DFT results

* orthorhombic SrCu in Pnma, orthorhombic, neutral interstitial strontium, 32-atom supercell: r2SCAN meta-GGA DOS near EF (about ±0.4 eV) 0.563 states/eV per atom
* Mn2IrN in P-6m2, (11-20) surface, 11.9 Å film: GGA-PBEsol (remark: doubtful) theoretical band gap 0.00 eV
* orthorhombic LaTaO4, iridium substituting for tantalum, 1 out of 4: GGA-PBEsol energy of substitution 8.38 eV
* orthorhombic SrCaMnSe3 in Cmcm, orthorhombic, iron substituting for manganese, 1 out of 6: r2SCAN meta-GGA (remark: not the ground state) energy of substitution 1.30 eV
* tetragonal WVO4 in I4_1md, tetragonal: PBEsol+DMFT largest local d moment surviving at long times in the paramagnet 0.427 μ_B, max. instantaneous d moment 1.601 μ_B, effective mass enhancement 1.410
* monoclinic Zr3Sc5Pb8 in Cm, monoclinic: r2SCAN meta-GGA average volume per atom 25.0 Å^3/atom
* tetragonal NbMoRu6 in P4/mmm, tetragonal: r²SCAN+SOC DOS near EF (about ±0.4 eV) 0.997 states/eV per atom
* triclinic HgZnC4N4S4 in P1, triclinic: r2SCAN meta-GGA lattice constant a 4.592 Å, b 8.196 Å, cell parameter along the c axis 8.196 Å
* tetragonal YMn2Ge2 in I4/mmm, tetragonal: HSE06 hybrid DFT net magnetic moment μ 1.46 μB per atom
* tetragonal V2Pt3 in I4/mmm, tetragonal, neutral boron interstitial, 25-atom supercell: r²SCAN+SOC DOS near EF (about ±0.4 eV) 0.743 states/eV per atom
* trigonal BaY2S3 in P-3m1, trigonal, bromine substituting for sulfur (next to 3 Ba and 3 Y), doped with 8.33% bromine: GGA-PBEsol DOS near EF (about ±0.4 eV) 0.385 states/eV per atom
* Sr2CaZn9 in C2/m: TASK DOS near EF (about ±0.4 eV) 0.389 states/eV per atom
* cubic BaFeO3 in Pm-3m, cubic, europium substituting for barium, 1 out of 7: r2SCAN meta-GGA (remark: doubtful: it includes the strain energy of another functional's geometry) energy of substitution -1.46 eV
* monoclinic Bi3PS3 in P2_1/m, monoclinic, neutral bismuth on the phosphorus site, 28-atom supercell: N12-SX theoretical max. energy gap near EF 0.940 eV, theoretical HOMO-LUMO energy gap ΔEHL 0.940 eV
* monoclinic Cu2HgSiSeTe3 in Cm, monoclinic: DFT-LDA theoretical band gap 0.00 eV
* NiAu2Zn, (110)-oriented film, ca. 8 Å thick, outermost gold exchanged for silver: HSE06 hybrid DFT DOS near EF (about ±0.2 eV) 0.358 states/eV per atom
* trigonal W3MoS4Se2Te2 in P3m1, trigonal, phosphorus substituting for sulfur (site 4 of 4), 1 out of 16: SevenNet-0+D3(BJ) (machine-learned potential) energy of substitution 0.95 eV
* tetragonal Ca5Ag4Zn in P4/mmm, tetragonal, (101) surface, 14.3-Å-thick slab: r2SCAN meta-GGA specific surface energy 0.84 J/m²
* rhombohedral LuCuO2 in R-3m, rhombohedral: r²SCAN+D3(BJ)-ATM theoretical max. energy gap near EF 2.770 eV, theoretical HOMO-LUMO energy gap ΔEHL 2.770 eV
* triclinic Rh2Cu5 in P-1, triclinic, zinc substituting for copper (next to 8 Cu and 4 Rh), 1 out of 20: HSE06 hybrid DFT energy of substitution -0.82 eV
* trigonal PtSeTe in P3m1, trigonal: OFR2 DOS near EF (about ±0.4 eV) 0.363 states/eV per atom
* hexagonal SrTe in P6_3/mmc, hexagonal, (10-10) surface, 15.9-Å-thick slab: GGA-PBEsol specific surface energy 0.49 J/m²
* wurtz-stannite Cu2FeSiS4, germanium substituting for silicon, 1 out of 4: BEEF-vdW net spin magnetisation per cell 16 μ_B, max. atomic spin moment ms 3.193 μ_B
* orthorhombic BaSrZnP2 in Cmc2_1, orthorhombic, (010) surface, 8.3-Å-thick slab: vdW-DF3-opt2 CBM depth below vacuum 2.05 eV
* WN2 in Fd-3m, P substituting for N, 1 in 16: PET-OMat-S (machine-learned potential) energy of substitution 2.06 eV
* tetragonal Mg3Au2In in P4/mmm, tetragonal: OFR2 DOS near EF (about ±0.2 eV) 0.334 states/eV per atom
* Ag5Cu3 in P4/mmm, Au substituting for Ag (site 2 of 3), 1 in 20: GGA-PBEsol energy of substitution -0.29 eV
* tetragonal ZrNiCuSi2 in I-4m2, tetragonal, (100) surface, 7.4-Å-thick slab: r2SCAN meta-GGA DOS near EF (about ±0.2 eV) 0.577 states/eV per atom
* monoclinic Lu2NbVO8 in C2, monoclinic: CHGNet 0.3.0+D3(BJ) (machine-learned potential) bulk modulus B 150 GPa
* H3OBr, neutral bromine-site vacancy in a sheet, 35-atom supercell: DFT-LDA (remark: doubtful) VBM depth below vacuum 4.26 eV
* monoclinic Sc5GeS5 in C2/m, monoclinic, selenium substituting for sulfur (site 2 of 3), 1 out of 20: r2SCAN meta-GGA energy of substitution 0.53 eV
* V3Cr in P4/mmm, (110) surface, 6.2 Å film: GGA-PBEsol specific surface energy 2.97 J/m²